DFT results

Crystal & Space group & System & Theory & Remark & Result \\
\hline
bare (112̄0) face of 4H-SiC & - & Si atom (bonded to 3 C and Cl) of intact adsorbed SiMe3Cl, coverage 0.93 × 10¹⁴ cm⁻² & r2SCAN+rVV10 & at best metastable, as a reacted form is lower & shortest Si–C bond length 1.85 Å; maximum bond distance r_max(Si–C) 1.86 Å; Si-Cl bond distance 2.18 Å; z coordinate relative to the highest non-hydrogen atom of the slab without adsorbate 3.4 Å \\
wurtzite GaN & P63mc & Mn on Ga's site next to interstitial Li, charge +1, spin 2, about C1 symmetry, nucleus: Li with 3 N at 1.93 to 1.97 Å, 5 Ga at 2.33 to 2.44 Å and 1 Mn at 2.35 Å, part of the defect, 2.35 Å from the atom with the most spin & r2SCAN on HSE06 geometries & - & ⁷Li Fermi contact coupling A_iso 1.21 MHz; anisotropic ⁷Li hyperfine constant b (A∥ = a + 2b) 2.32 MHz; C_Q(⁷Li) -0.17 MHz; atomic spin population (Voronoi partitioning) 0.025 electrons \\
bare (001) surface of monoclinic HfO₂ & - & surface Hf atom (bonded to 6 O; 0.8 Å below the adsorbate-free surface's top heavy atom) beside intact adsorbed iPrOH, coverage 0.95 × 10¹⁴ cm⁻² & r2SCAN on r2SCAN+rVV10 geometries & the surface is metastable, as it has a lower form; at best metastable, as a reacted form is lower; a bond of the surface opens & Bader charge on Hf in the ground state 2.64 e; Bader charge of Hf with the core hole (hole charge included) 2.78 e \\
a-In-Ga-O (cation ratio In:Ga = 2:1) & - & O atom (bonded to 2 In and 1 Ga at 1.87 to 2.11 Å), sample 6, generated by quenching, no defect introduced & r2SCAN with semicore states & such values missed their lab check; a learned potential made the glass & ¹⁷O C_Q 4.54 MHz \\
amorphous In-Ga-Zn oxide (In:Ga:Zn = 5:1:3) & - & O atom (neighbours In at 2.07 Å (which has 5 O), In at 2.10 Å (5 O), In at 2.18 Å (5 O), In at 2.46 Å (6 O)), defect-free, quenched sample 5, 1 eV broadening, energy scale calibrated to ZnO's measured peak & LAK with a full core hole on r2SCAN geometries & such values missed their lab check; a learned potential made the glass & O K-edge absorption onset at a cross section of 0.25 Mb 531.40 eV; O K-edge XAS centroid (528–548 eV) 538.25 eV; energy position of peak 1 of 2 in the O K-edge X-ray absorption near-edge structure 533.0 eV; photon energy of O K-edge absorption peak 2 of 2 537.4 eV \\
Te1 Zn1 & - & gadolinium atom occupying a zinc lattice site & DD-RSH-CAM & this method missed its lab check & upper limit of the stable charge-state range 1 e; lowest stable charge state q -1 e \\
methyl-terminated OSG (SiCOH) with Me/Si ≈ 0.33 (Si₃₀C₁₀O₅₅H₃₀ cell) & - & reaction Si-CH3 + HBr → Si-Br + CH4 of one molecule with one Si-CH3 bond, one site picked for a low-lying product, d(Si–C) = 1.84 Å, attacked Si bound to 3 O + 1 C, leaving C to 3 H + 1 Si, ∠Si–C–X = 111°, 111°, 111° & r2SCAN on r2SCAN+rVV10 geometries & the same calculation in r2SCAN+rVV10 missed its lab check on reaction energies; the glass is a bond-switching model & reaction energy (relative to the gas-phase molecule and pristine glass, by-product in the gas phase, negative if exothermic) -0.97 eV \\
wurtzite Al₀.₈₆B₀.₁₄N(0001) capacitor with short-circuited Mo(111) electrodes & - & film thickness: 8 cation planes, alloy order: zigzag minority-cation chains, electrodes: bcc Mo strained to the film, interfaces: abrupt, single domain & TASK on r2SCAN+rVV10 geometries & the same calculation in r2SCAN+rVV10 missed its lab check; includes any change in the interface's bonding & ferroelectric modulation of the electron barrier height (polarisation away from minus towards the electrode) 0.90 eV \\
amorphous In-Zn oxide (In:Zn = 5:1) & - & O atom (neighbours In at 2.06 Å (which has 5 O), Zn at 2.07 Å (4 O), In at 2.22 Å (6 O), In at 2.26 Å (5 O); 2.63 Å from the defect) at interstitial H (charge -1; as H on metal; nearest metals In at 1.8 Å, In at 2.3 Å, In at 2.5 Å, In at 3.1 Å and In at 3.1 Å) & r2SCAN ΔSCF & not checked against measurements; a learned potential made the glass; usually not the lowest form at this charge; includes a lasting rearrangement of the glass; without the cell's charged background, about 0.2 eV higher per unit of positive charge & XPS chemical shift ΔE_b of the O 1s level relative to its mean in the defect-free film -0.12 eV \\
a single Ge adatom on Ta(110) & - & - & DFT-PBEsol & not checked against measurements & energy change on adsorbing an isolated atom on the surface (negative if bound) -5.152 eV \\
gas-phase abstraction Si(CH3)3(N(CH3)2) + CF3 → Si(CH3)3(N(CH2)(CH3)) + CHF3 & - & - & ωB97X-D3(BJ) & - & length of the newly formed C–H bond in the second product 1.10 Å; Mayer bond order of the second product's new carbon–hydrogen bond 0.99; q_Hirshfeld(C) in product 2 0.21 e \\
a-Ga-Zn-O (cation ratio Ga:Zn = 1:1) & - & O atom (of a hydroxyl; neighbours Zn at 1.99 Å (which has 4 O), Zn at 2.03 Å (4 O), Zn at 2.10 Å (4 O); H at 1.007 Å; 1.01 Å from the defect) at interstitial H (charge -1; as a hydroxyl; nearest metals Zn at 2.4 Å, Zn at 2.4 Å, Zn at 2.5 Å, Zn at 2.6 Å and Ga at 2.7 Å) & LAK on r2SCAN geometries & such values missed their lab check; a learned potential made the glass; metals trap two of the electrons; includes a lasting rearrangement of the glass & ¹⁷O C_Q -3.54 MHz; electric-field-gradient (EFG) asymmetry η 0.26 \\
the gas-phase ligand exchange Co(CH2CHCH2)(CO)3 + BCl3 → CoCl(CO)3 + BCl2CH2CHCH2 & - & - & transition-state theory with Eckart tunneling on r2SCAN-D4//ωB97X-D3(BJ) (ωB97X-V for some structures) & not checked against measurements; part of the path wasn't followed, so the barrier may be higher; needs a change of spin, so may be far slower & log₁₀ k_∞ at 100 °C (singlet PES, k_∞ in cm³ molec⁻¹ s⁻¹) -29.9; log₁₀ k_∞ at 200 °C (singlet PES, k_∞ in cm³ molec⁻¹ s⁻¹) -26.8; log₁₀ k_∞ at 300 °C (singlet PES, k_∞ in cm³ molec⁻¹ s⁻¹) -24.8; log₁₀ k_∞ at 400 °C (singlet PES, k_∞ in cm³ molec⁻¹ s⁻¹) -23.3 \\
otherwise clean Si(001)-2×1, with its top layer of Ge & - & band of the bend of SiH bonded to two Ge and Si (one mode per cell) at the reacting site after the step SiH2* → SiH* + H* (bridging neighbouring atoms of two dimers in one row (Ge and Ge)), 2.4 nm² cell & r2SCAN+rVV10 & not checked against measurements; the product may have lower forms & out-of-plane IR intensity per cell 0.0 km/mol \\
Cu & Fm3̄m & Co-S complex formed by replacing two Cu atoms with one Co and one S, 108-site cell, d_pair = 2.36 Å, site-to-site distance 2.53 Å, 4 host neighbors in common & RPBE on rescaled r2SCAN geometries & the same calculation in r2SCAN missed its lab check on indium's pairs in Cu and Ag & pair binding energy (positive when binding is favorable) 0.130 eV \\
gas-phase ligand exchange Ni(tmeda)Cl2 + Al(C2H5)3 → Ni(tmeda)(C2H5)Cl + Al(C2H5)2Cl & - & tmeda: tetramethylethylenediamine & ωB97X-D3(BJ) & a ground state's spin is unsure & entropy of reaction at 298 K and 1 bar 3.7 J/(mol K); change in zero-point energy on reaction -0.2 kJ mol⁻¹ \\